Computed values

We ran r2SCAN meta-GGA on an O atom (bonded to 4 In; 3.76 Å from the defect) at an O vacancy (charge +2; the missing O was bonded to 1 In, 1 Ga and 1 Zn; nearest metals In at 2.3 Å, Zn at 2.4 Å, Ga at 2.7 Å, Zn at 2.9 Å and Zn at 3.5 Å) in low-density non-crystalline InGaZnO4 (mass density 4.75 g/cm³) (remark: not checked against measurements; a learned potential made the glass; includes a lasting rearrangement of the glass; without the cell's charged background, about 0.2 eV higher per unit of positive charge; with the core hole its sign may differ) and found that its initial-state O 1s binding-energy shift (relative to its element's mean in the defect-free film) is 0.34 eV and its initial-state O 1s binding-energy shift (relative to the same atom without the defect) is 0.15 eV.